First-principles data

compound & symmetry & system & experiment & method & remark & result \\
\hline
orthorhombic ZnSnO$_{3}$ & Pnc2, No. 30 & point defect Va$_{\mathrm{O}}^{×}$ (site 4 of 4), 40-site supercell & ZnSnO3 (phase not stated): band gap 3.5 eV (1e+20 carriers per cm³) & mBEEF & - & computed widest gap near the Fermi level 1.738 eV; computed gap between filled and empty levels 1.738 eV \\
tetragonal SrAgCuSi$_{2}$ & I-4m2, No. 119 & point defect Cd$_{\mathrm{Ag}}$, 1-in-5 replacement & - & hybrid DFT (HSE06) & - & density of states within about 0.4 eV of the Fermi level 0.251 states/eV per atom \\
paramelaconite (Cu$_{4}$O$_{3}$) & - & point defect Be$_{\mathrm{Cu}}$ (4-fold site), Be doping level: 12.5% & - & BLYP & - & density of states within about 0.4 eV of the Fermi level 0.351 states/eV per atom; spin polarisation near the Fermi level -6.52 %; net spin moment of the cell 1.952 μB; largest spin moment on one atom 0.438 μB \\
tetragonal Sr$_{4}$Sb$_{2}$O & I4mm, No. 107 & - & - & SCAN+rVV10 & doubtful: it includes the strain energy of another functional's geometry & formation energy -1.78 eV/atom \\
triclinic Cd$_{4}$SiGe$_{3}$P$_{4}$As$_{4}$ & P1, No. 1 & - & - & vdW-DF3-opt2 & - & computed band gap 0.37 eV \\
trigonal Ga$_{2}$Al$_{6}$N$_{7}$P & P3m1, No. 156 & point defect Va$_{\mathrm{Al}}^{×}$ (site 5 of 6), 48-atom cell, μ$_{i}$ = μ$_{i}$(pure element) & - & DFT (r2SCAN) & - & formation energy 1.52 eV \\
cubic SrReF$_{6}$(110) & Fm-3m, No. 225 & 9.2 Å thin film & - & DFT (r2SCAN) & - & electron affinity 4.18 eV \\
YbNiAl & P31m & Sc substituting for Yb, 1 in 9 & - & DFT (PBEsol) & doubtful & density of states within about 0.4 eV of the Fermi level 0.617 states/eV per atom \\
Mg5Si3 & I4/mcm & Pb substituting for Si (5-fold site), 16.7% Pb & - & DFT (LDA) & - & density of states within about 0.4 eV of the Fermi level 0.378 states/eV per atom \\
hexagonal LaY$_{2}$In$_{6}$(10-10) & P6/mmm, No. 191 & 14.7 Å thin film & - & DFT (LDA) & - & computed band gap 0.00 eV \\
InBiO4 & P2/c & Ga substituting for In, 1 in 4 & - & MVS & - & computed widest gap near the Fermi level 1.679 eV; computed gap between filled and empty levels 0.634 eV \\
trigonal Pt$_{7}$ZnCu & P312, No. 149 & - & - & hybrid DFT (HSE06) & - & formation energy -0.27 eV/atom \\
TiPdGe & F-43m & neutral Pd vacancy, 48-atom cell, from the pure elements & - & MACE-MPA-0 (machine-learned potential) & - & formation energy 1.56 eV \\
orthorhombic CaPd$_{2}$Sb & Pnma, No. 62 & point defect Ta$_{\mathrm{Ca}}$, 1-in-8 replacement & - & r2SCAN+SOC & - & density of states within about 0.4 eV of the Fermi level 0.322 states/eV per atom \\
monoclinic LaAg$_{6}$Al$_{6}$ & C2/m, No. 12 & point defect Va$_{\mathrm{Ag}}^{×}$ (site 2 of 3), 26-site supercell & - & DFT (r2SCAN) & - & mean outward shift of the defect site's first shell of neighbours -0.024 Å; largest shift of a host atom 0.057 Å \\
orthorhombic ZrO$_{2}$ & Pbcn, No. 60 & - & ZrO2 (baddeleyite, P21/c): shear modulus 97 GPa; ZrO2 (phase not stated): Young's modulus 210 GPa (ceramic, sintered), Poisson's ratio 0.31 (engineering ceramic), longitudinal speed of sound 7020 m/s (ceramic, sample density 5.70 g/cm3), transverse speed of sound 3660 m/s (ceramic, sample density 5.70 g/cm3) & HISS & - & hole mass (harmonic mean over directions) 1.993 m_e; shear modulus (Hill average) 76.69 GPa; Young's modulus (Hill average) 200.1 GPa; Poisson's ratio (Hill average) 0.305; longitudinal speed of sound in a polycrystal 7.013 km/s; transverse speed of sound in a polycrystal 3.717 km/s \\
cubic Ta$_{3}$Al$_{2}$C & P4$_{1}$32, No. 213 & point defect Si$_{\mathrm{C}}$, 1-in-4 replacement & - & LAK & - & substitution energy 2.67 eV \\
monoclinic CaY$_{2}$Cu$_{2}$Al$_{7}$ & C2/m, No. 12 & point defect Va$_{\mathrm{Al}}^{×}$ (7-fold site), 36-atom cell, μ$_{i}$ = μ$_{i}$(pure element) & - & DFT (PBEsol) & - & formation energy 2.15 eV \\
cubic MoCoGa(110) & F-43m, No. 216 & 7.9 Å thin film & - & MACE-MPA-0 (machine-learned potential) & - & surface energy 1.98 J/m2 \\
delafossite AgInO2 & R-3m & Tl substituting for In, 1 in 7 & - & rev-vdW-DF2 & doubtful: it includes the strain energy of another functional's geometry & substitution energy 2.47 eV \\
monoclinic GaAl$_{5}$P$_{3}$As$_{3}$ & Pm, No. 6 & point defect Va$_{\mathrm{As}}^{×}$ (site 1 of 3), 24-atom cell, μ$_{i}$ = μ$_{i}$(pure element) & - & hybrid DFT (HSE06) & doubtful: it includes the strain energy of another functional's geometry & formation energy 4.33 eV \\
Ruddlesden–Popper Sr$_{3}$Ru$_{2}$O$_{7}$ & Ccce, No. 68 & point defect Bi$_{\mathrm{Ru}}$, 1-in-8 replacement & - & DFT (PBEsol) & - & density of states within about 0.4 eV of the Fermi level 0.394 states/eV per atom; spin polarisation near the Fermi level -21.24 %; net spin moment of the cell 12.35 μB; largest spin moment on one atom 1.123 μB \\
monoclinic Ru$_{2}$Ni$_{6}$InSi$_{15}$ & Cm, No. 8 & - & - & optPBE-vdW & - & density of states within about 0.4 eV of the Fermi level 0.268 states/eV per atom \\
hexagonal TiFeP & P-62m, No. 189 & - & - & PBEsol+DMFT & - & largest lasting moment of a d shell in the paramagnet 0.361 μB; largest instantaneous moment of a d shell 1.727 μB; mass enhancement of the quasiparticles 1.379 \\